Calculated properties

formula; space group; case; method; remark; overall reaction energy per atom removed [eV]
anatase TiO2(101) covered with 10.3 F per nm²; -; reaction Ti* + 4 F* + SiCl4(g) → Ti vacancy + TiF3Cl(g) + SiFCl3(g) at a top Ti atom (originally bonded to 4 O and 2 F), lateral cell area of 1.16 nm²; RPBE//r2SCAN+rVV10; r2SCAN+rVV10 missed its lab check on which materials etch; 0.96
ZnF2 bulk phase; P42/mnm; etch reaction ZnF2(s) + 2 CH3OH(g) → Zn(OCH3)2(g) + 2 HF(g); ωB97M-V//r2SCAN+rVV10; only r2SCAN+rVV10 has a lab check's verdict; 3.55
YF3 bulk phase; Pnma; etch reaction YF3(s) + 3 HNMe2(g) → Y(NMe2)3(g) + 3 HF(g); RPBE//r2SCAN+rVV10; only r2SCAN+rVV10 has a lab check's verdict; 7.20
amorphous AlOF; -; reaction Al* + 3 F* + 2 H(Me2amd)(g) → Al vacancy + AlF(Me2amd)2(g) + 2 HF(g) (Me2amd = N,N'-dimethylacetamidinate) at a top Al atom (originally bonded to 4 F and 2 O), in a rebuilt form of the surface, 1.39 nm² cell; HSE06-D3(BJ)//r2SCAN+rVV10; "r2SCAN+rVV10 missed its lab check on which materials etch; one site of one small amorphous model"; 5.34
amorphous AlF3; -; reaction Al* + 3 F* + 3 SiBr4(g) → Al vacancy + AlBr3(g) + 3 SiFBr3(g) at a top Al atom (originally bonded to 5 F), 1.39 nm² cell; ωB97M-V//r2SCAN+rVV10; "r2SCAN+rVV10 missed its lab check on which materials etch; one site of one small amorphous model"; 3.25
amorphous-phase HfF4; -; reaction Hf* + 4 F* + 2 SiI4(g) → Hf vacancy + HfF2I2(g) + 2 SiFI3(g) at a top Hf atom (originally bonded to 6 F), lateral cell area of 1.39 nm²; r2SCAN+rVV10; "this method missed its lab check on which materials etch; one site of one small amorphous model"; 2.49
ScF3 bulk phase; Pm-3m; etch reaction ScF3(s) + 2 CH4(g) → ScF(CH3)2(g) + 2 HF(g); rev-vdW-DF2//r2SCAN+rVV10; only r2SCAN+rVV10 has a lab check's verdict; 8.55
(10-14) surface of NiCl2; -; reaction Ni* + 2 Cl* + CH3OH(g) → Ni vacancy + NiCl(OCH3)(g) + HCl(g) at a top Ni atom (originally bonded to 5 Cl), lateral cell area of 1.44 nm²; rev-vdW-DF2//r2SCAN+rVV10; r2SCAN+rVV10 missed its lab check on which materials etch; 3.18
non-crystalline HfO2 with 6.7 F atoms per square nanometre; -; reaction Hf* + 4 F* + 3 Ga(NMe2)3(g) → Hf vacancy + HfF(NMe2)3(g) + 3 GaF(NMe2)2(g) at a top Hf atom (originally bonded to 5 F and 1 O), lateral cell area of 1.19 nm²; RPBE//r2SCAN+rVV10; "r2SCAN+rVV10 missed its lab check on which materials etch; one patch of a glass that a learned potential made; the surface is metastable, as it has a lower form"; 2.54
fluorinated α-Al2O3(0001), θ(F) = 15.3 nm⁻²; -; reaction Al* + 3 F* + DME(g) → Al vacancy + AlF3(DME)(g) (DME = 1,2-dimethoxyethane) at a top Al atom (originally bonded to 3 O and 3 F), lateral cell area of 1.37 nm²; ωB97M-V//r2SCAN+rVV10; not checked against measurements; 2.96
fluorine-passivated wurtzite ZnO(10-10) with 11.9 fluorine atoms per nm²; -; reaction Zn* + 2 F* + NH3(g) → Zn vacancy + ZnF(NH2)(g) + HF(g) at a top Zn atom (originally bonded to 4 F and 1 O), lateral cell area of 1.34 nm²; ωB97M-V//r2SCAN+rVV10; "r2SCAN+rVV10 missed its lab check on which materials etch; the surface is metastable, as it has a lower form"; 3.13
FeCl2 bulk phase; C2/m; etch reaction FeCl2(s) + Hacac(g) → FeCl(acac)(g) + HCl(g); r2SCAN+rVV10; -; 1.77
(10-14) surface of MgCl2; -; reaction Mg* + 2 Cl* + 2 PEt3(g) → Mg vacancy + MgCl2(PEt3)2(g) at a top Mg atom (originally bonded to 5 Cl), lateral cell area of 1.56 nm²; HSE06-D3(BJ)//r2SCAN+rVV10; not checked against measurements; 0.98
(001) surface of SnF4; -; reaction Sn* + 4 F* + 2 Sn(acac)2(g) → Sn vacancy + SnF2(acac)2(g) + 2 SnF(acac)(g) at a top Sn atom (originally bonded to 6 F), lateral cell area of 1.65 nm²; ωB97M-V//r2SCAN+rVV10; r2SCAN+rVV10 missed its lab check on which materials etch; 2.93
ZrF4 bulk phase; C2/c; etch reaction ZrF4(s) + TMEDA(g) → ZrF4(TMEDA)(g) (TMEDA = tetramethylethylenediamine); HSE06-D3(BJ)//r2SCAN+rVV10; only r2SCAN+rVV10 has a lab check's verdict; 0.46
β-Ga2O3(010) slab with a fluorinated surface holding 11.6 F per nm²; -; reaction Ga* + 3 F* + SiBr4(g) → Ga vacancy + GaF2Br(g) + SiFBr3(g) at a top Ga atom (originally bonded to 3 F and 2 O), lateral cell area of 1.37 nm²; rev-vdW-DF2//r2SCAN+rVV10; "r2SCAN+rVV10 missed its lab check on which materials etch; the surface is metastable, as it has a lower form"; 2.95
(111)-oriented CuO with a clean surface; -; reaction Cu* + 2 Hacac(g) → Cu vacancy holding 2 H + Cu(acac)2(g) at a top Cu atom (originally bonded to 3 O), lateral cell area of 1.39 nm²; RPBE//r2SCAN+rVV10; "r2SCAN+rVV10 missed its lab check on which materials etch; another spin state is close in energy; its electronic state is in doubt; r2SCAN+rVV10 distorts this crystal's cell"; -0.49
(01-12) surface of InF3; -; reaction In* + 3 F* + CH4(g) → In vacancy + InF2(CH3)(g) + HF(g) at a top In atom (originally bonded to 6 F), lateral cell area of 1.17 nm²; HSE06-D3(BJ)//r2SCAN+rVV10; r2SCAN+rVV10 missed its lab check on which materials etch; 5.15
LaF3 bulk phase; P-3c1; etch reaction LaF3(s) + 2 N2H4(g) → LaF3(N2H4)2(g); rev-vdW-DF2//r2SCAN+rVV10; only r2SCAN+rVV10 has a lab check's verdict; 1.99
HfF4(100); -; reaction Hf* + 4 F* + 2 SiBr4(g) → Hf vacancy + HfF2Br2(g) + 2 SiFBr3(g) at a top Hf atom (originally bonded to 6 F), 1.52 nm² cell; RPBE//r2SCAN+rVV10; r2SCAN+rVV10 missed its lab check on which materials etch; 0.34
BaF2 bulk phase; Fm-3m; etch reaction BaF2(s) + 2 Hacac(g) → Ba(acac)2(g) + 2 HF(g); r2SCAN+rVV10; -; 3.59
β-PbF2 (111) surface; -; reaction Pb* + 2 F* + Si(CH3)3(OCH3)(g) → Pb vacancy + PbF(OCH3)(g) + SiF(CH3)3(g) at a top Pb atom (originally bonded to 7 F), lateral cell area of 1.35 nm²; rev-vdW-DF2//r2SCAN+rVV10; "r2SCAN+rVV10 missed its lab check on which materials etch; the vacancy's form may be peculiar to r2SCAN+rVV10"; 3.21
(100)-oriented MgO with a clean surface; -; reaction Mg* + 2 Hhfac(g) → Mg vacancy holding 2 H + Mg(hfac)2(g) at a top Mg atom (originally bonded to 5 O), lateral cell area of 1.41 nm²; HSE06-D3(BJ)//r2SCAN+rVV10; r2SCAN+rVV10 missed its lab check on which materials etch; -0.10
fluorinated Y2O3(111) surface of the bixbyite phase at a F coverage of 3.1 nm⁻²; -; reaction Y* + 3 F* + 3 Hhfac(g) → Y vacancy + Y(hfac)3(g) + 3 HF(g) at a top Y atom (originally bonded to 3 O and 3 F), lateral cell area of 1.94 nm²; RPBE//r2SCAN+rVV10; r2SCAN+rVV10 missed its lab check on which materials etch; 5.07